DFT results

- In7GeN6As2 (space group #1), dopants on nearby sites: hybrid DFT (HSE06) mean density of states in a window of roughly ±0.4 eV centred on EF 0.050 states/eV per atom
- LaY2Sc3O9 (space group P1): DFT (r2SCAN) cell parameter a 3.385 angstrom, cell length b 7.044 angstrom, unit cell dimension c 8.507 angstrom
- In2GaP2As (space group #164), Sn on the As site, 1 out of 4: DFT (r2SCAN) cell parameter a 3.828 angstrom, unit cell dimension c 9.722 angstrom, average distance from the impurity site to the 6 nearest atoms 2.986 angstrom, volume change per atom 2.302 %
- Ag2SnAsSe4 (space group P1), neutral Se vacancy (next to 3 Ag, 1 As and 2 Sn), 32-atom cell, from the pure elements: DFT (r2SCAN) E_form 0.77 eV
- YAuAgIn(110) surface (space group #216), film thickness 4.9 Å: DFT-PBEsol mean density of states in a window of roughly ±0.2 eV centred on EF 0.571 states/eV per atom
- ZrPd5As (space group #123), neutral As antisite on the Pd site (11-fold site), 28-atom cell, chemical potentials of the pure elements: hybrid DFT (HSE06) (remark: doubtful: it includes the strain energy of another functional's geometry) E_form 2.03 eV
- V4Co5Sb5 (space group I-4), Hf substituting for V, 1 in 8: AM05 calculated widest band gap in the vicinity of the Fermi level 0.568 eV, calculated E_gap (HOMO-LUMO) 0.000 eV
- TiCoNi2Al2(010) surface (space group #65), film thickness 6.2 Å: optPBE-vdW mean density of states in a window of roughly ±0.2 eV centred on EF 0.638 states/eV per atom
- VSe2 (space group #194), Sb on the Se site (site 1 of 2), with 12.5% antimony: DFT (LDA) mean density of states in a window of roughly ±0.4 eV centred on EF 0.677 states/eV per atom, spin polarisation of the electronic states near the Fermi level -3.75 %, total spin moment ms of the cell 2.192 Bohr magnetons, largest local spin magnetic moment μ_spin 0.688 Bohr magnetons
- Mg3ZnW4N8 (space group C2/m): DFT (r2SCAN) cell volume per atom 9.8 Å³ per atom
- Mg3Y4Co2 (space group P2/m): hybrid DFT (HSE06) mean density of states in a window of roughly ±0.4 eV centred on EF 0.565 states/eV per atom
- GeCu2O4 (space group #15), Fe on the Cu site, 1 out of 8: DFT-PBEsol (remark: doubtful: it relaxed to a cell whose proportions differ from the given one's by over 8%) calculated E_gap (HOMO-LUMO) 0.000 eV
- KOsOBr4, Sr on the K site in a sheet, 1 out of 4: DFT-PBEsol (remark: doubtful) work function Φ 6.21 eV
- PtNi2Si3 (space group #160), Bi on the Si site (site 1 of 3), 1 out of 12: optB88-vdW (remark: doubtful: it includes the strain energy of another functional's geometry) substitutional energy 1.57 eV
- RbNiC2N2Cl (space group I4/mmm): DFT (r2SCAN) cell parameter a 7.054 angstrom, unit cell dimension c 10.95 angstrom
- Cs2RbFeF6 (space group Fm-3m), (110) surface, 9.7 Å film: hybrid DFT (HSE06) mean nearest-neighbor separation 2.237 angstrom, slab thickness d between the centres of the outermost atoms 8.951 angstrom, minimum distance between any two atoms 1.894 angstrom
- CrAu8(100) surface (space group #139), film thickness 8.6 Å: DFT (r2SCAN) surface energy 1.10 J m⁻²
- ReSTe (space group I-4m2), Ru substituting for Re, 1 in 8: hybrid DFT (HSE06) calculated widest band gap in the vicinity of the Fermi level 0.283 eV, calculated E_gap (HOMO-LUMO) 0.283 eV, total spin moment ms of the cell 1 Bohr magnetons, largest local spin magnetic moment μ_spin 0.441 Bohr magnetons
- P8Se11S (space group #1): HSE06+D3 cell volume per atom 26.3 Å³ per atom
- Co2Ni7(11-20) surface (space group #162), film thickness 4.2 Å: HSE12 (remark: doubtful: the run may have ended in a false, metastable or unconverged electronic or spin state) work function Φ 3.99 eV
- Mo2Ru4CuAl(11-20) surface (space group #166), film thickness 10.6 Å: r2SCAN+D3(BJ)+SOC calculated energy gap 0.00 eV
- La8Ru3Pt2 (space group #2): DFT-PBEsol mean density of states in a window of roughly ±0.4 eV centred on EF 0.709 states/eV per atom
- Sm3InN (space group Pm-3m), P substituting for N, 1 in 8: DFT-PBEsol cell parameter a 4.977 angstrom, average distance from the impurity site to the 6 nearest atoms 2.676 angstrom, volume change per atom 4.027 %
- In5NAsP2Sb (space group #6): PET-OMAD-S (machine-learned potential) bulk modulus K 61 GPa